Al$_{2}$Cu$_{2}$SSe$_{3}$ (space group No. 5) by HSE06 => highest vibration at Γ, without the longitudinal shift, in HSE06 415 cm⁻¹, strength of the strongest infrared line in HSE06 608 km/mol per formula unit, strength per volume of all the infrared lines in HSE06 13.02 km/mol per Å³, share of the strongest infrared line in the strength of all, in HSE06 28 %, frequency of the strongest infrared line in HSE06 415 cm⁻¹
Ge$_{7}$N$_{10}$Ra (space group No. 7) by r2SCAN => volume 14 Å³/atom
Ba$_{2}$P$_{2}$Se$_{6}$ (space group No. 14) by r²SCAN+rVV10 => formation energy -1.2 eV/atom
MgN$_{4}$Ti$_{3}$ (space group No. 65) by r2SCAN => shear modulus 200.2 GPa, Young's modulus 478 GPa
Ca$_{2}$NiPd$_{2}$ (131) surface (space group No. 64), no spin by r2SCAN => surface energy 1.1 J/m2
KP$_{3}$Zn$_{4}$ (space group No. 166) by r²SCAN+rVV10 => formation energy -0.4 eV/atom
OPrSbZn (space group No. 129) by r²SCAN, from the elastic constants => longitudinal sound speed of a polycrystal 3.95 km/s, shear sound speed of a polycrystal 2.02 km/s, Debye temperature from the elastic constants 235 K
LaPtSn (space group No. 189) by Eliashberg theory (on r²SCAN's linear response, with PBEsol's spin-orbit correction) => Sommerfeld coefficient γ in r2SCAN, with any correction for spin-orbit coupling 2.16 mJ/(mol K²), superconducting temperature by anisotropic Eliashberg theory in r2SCAN, with any correction for spin-orbit coupling 0.0 K, electron-phonon coupling λ in r2SCAN, with any correction for spin-orbit coupling 0.18, superconducting temperature by isotropic Eliashberg theory in r2SCAN, with any correction for spin-orbit coupling 0.0 K, product of λ and the phonons' mean square energy 21.6 meV², logarithmic mean energy of the phonons that couple in r2SCAN, with any correction for spin-orbit coupling 9.7 meV